DFT results

## BiOI(001) deposited on Bi2OS2(001)
r²SCAN+rVV10 results
work per unit area to separate the interface into two free surfaces: 0.320 J/m^2
minimum distance across the interface d_min: 3.70 Å
interface dipole potential step ΔV: -0.239 eV